Simulation summary

SevenNet-l3i5 (machine-learned potential) predicts that Nb2AsP in Imm2 has a volume of 17.1 Å³ per atom.

r2SCAN gives substitutional Ga on the Cd site (Ga_{Cd}) (site 2 of 2) in Mg2CdZnO4 in Cm (1-in-4 replacement) (remark: doubtful) a substitution energy of -0.16 eV.

HSE03 predicts that a two-dimensional crystal of CrSBr in Pmmn (2-layer slab) has an ionization energy of 6.79 eV.

PET-OMat-S (machine-learned potential) predicts that TaNbP2 in Cm has a volume of 16.0 Å³ per atom.